{"formula": "Ti3GaN (010) surface", "sg": "Cmcm", "xc": "DFT-r2SCAN", "E_surf [J/m2]": 2.42}
{"formula": "LiHgI3 (130) surface", "sg": "Cmc21", "xc": "r2SCAN+rVV10", "remark": "perhaps lowered by a distortion", "E_surf [J/m2]": 0.21}
{"formula": "ZrCu2Al5 (101) surface", "sg": "I4/mmm", "xc": "DFT-r2SCAN", "E_surf [J/m2]": 1.35}
{"formula": "ordered Hf0.8Ti0.2N (10-17) surface", "sg": "R-3m", "xc": "DFT-r2SCAN", "E_surf [J/m2]": 1.78}